Simulation summary

- lanthanum(III) selenide (La2Se3) [Pnma]: HSE06+D3 enthalpy of formation -2.37 eV atom⁻¹ [expt.: La2Se3 (I-43d): formation enthalpy = -223 kcal/mol (298 K)]
- Ga2AlSe3 [P-31m]: r2SCAN+rVV10 cell volume per atom 24.8 Å3/atom
- Al2SiSe (103) [I-42d]: r2SCAN surface energy σ 0.89 J m-2
- barium metaniobate (BaNb2O6) [C2/m]: r2SCAN B0 89 GPa
- Ag3SbSe4 [I-42m], (001) surface: r2SCAN+rVV10 surface energy σ 0.31 J m-2
- TaRu2Al2 [I4/mmm], (001) surface: the study of adsorption in HSE06 (starting from r2SCAN's structures) hybrid-DFT (HSE06) adsorption energy for *H -0.62 eV, CO adsorption energy (HSE06) -1.44 eV, HSE06 adsorption energy difference E_ads(H) − E_ads(CO) 0.82 eV
- AcSiSe3 [P21/c]: r2SCAN+rVV10 net spin moment 0.00 Bohr magnetons per atom
- Cs2MgGeTe4 [I-42m], (110) surface: r2SCAN+rVV10 ionisation energy I at the semilocal level 3.15 eV, electron affinity at the semilocal level 2.08 eV
- Zr2Si3Se [Cmcm], (010) surface: r2SCAN (remark: on (010), next to Se and Zr) dissociative adsorption barrier of gas-phase H2 (r2SCAN) 1.99 eV, ETS for H2 dissociation in r2SCAN 1.99 eV, dissociative chemisorption energy of H2 with fragments on neighbouring sites at the r²SCAN level 1.72 eV
- BaNiP (100) [Cmce]: RPBE H adsorption energy (RPBE) -0.04 eV
- half-Heusler HfCoSb [F-43m], (210) surface, no spin: r2SCAN+rVV10 (remark: may be polar) surface energy σ 2.41 J m-2
- Y2Mn3Te3O18 [P321], neutral v(O): r2SCAN+rVV10 total magnetic moment difference (cell with one vacancy minus perfect cell) 0.00 Bohr magnetons